Computed values

hexagonal ReS4W [P-6m2] was studied in PBE+D3(BJ), where its formation energy equals -0.7 eV/atom.
trigonal GaInN2 [P3m1] was studied in DFT (LDA), where its formation energy equals -0.4 eV/atom.
rhombohedral GeS2Sn [R-3m] was studied in DFT (PBEsol) (remark: doubtful: it includes the strain energy of another functional's geometry), where its formation energy equals -0.4 eV/atom.
Within DFT (PBE), hexagonal MoS4W [P-6m2] (remark: doubtful: it includes the strain energy of another functional's geometry) is found to have a formation energy of -0.9 eV/atom.
Within revPBE, TaRuSe4 [P21/c] (remark: doubtful: it includes the strain energy of another functional's geometry) is found to have a formation energy of -0.2 eV/atom.
orthorhombic HgITe2 [Pmma] was studied in WC, where its formation energy equals -0.2 eV/atom.
monoclinic GeN8Si4Zr [Pm] was studied in DFT (r2SCAN), where its formation energy equals -1.0 eV/atom.
Within SevenNet-l3i5 (machine-learned potential), tetragonal Ca2O6SnTa [P4/mmm] is found to have a formation energy of -2.4 eV/atom.
rhombohedral AsGaInN [R3m] was studied in optB88-vdW (remark: doubtful: it includes the strain energy of another functional's geometry), where its formation energy equals 0.1 eV/atom.
tetragonal Al2LaO6Sc [P4/mmm] was studied in DFT (PBEsol) (remark: doubtful: it includes the strain energy of another functional's geometry), where its formation energy equals -3.2 eV/atom.
Within PET-OMat-S (machine-learned potential), trigonal C6PbSi5 [P3m1] is found to have a formation energy of 0.2 eV/atom.
When NbO2 (P42/mnm) is measured, the formation enthalpy is -797 kJ/mol (rutile type). Within DFT (PBEsol), rutile NbO2 (remark: doubtful: it includes the strain energy of another functional's geometry) is found to have a formation energy of -2.6 eV/atom.
monoclinic Hf2N7Ti5 [C2/m] (C2/m configuration, 43% heteroatomic pairs) was studied in DFT (r2SCAN), where its formation energy equals -2.0 eV/atom.
Within PBE+SOC, orthorhombic Ge3SiV2 [Amm2] (remark: doubtful: it includes the strain energy of another functional's geometry) is found to have a formation energy of -0.2 eV/atom.
Within DFT (PBEsol), CoCu [Pmmn] is found to have a formation energy of 0.1 eV/atom.
Within DFT (PBEsol), orthorhombic MoN2W [Amm2] (remark: doubtful: it includes the strain energy of another functional's geometry) is found to have a formation energy of -0.4 eV/atom.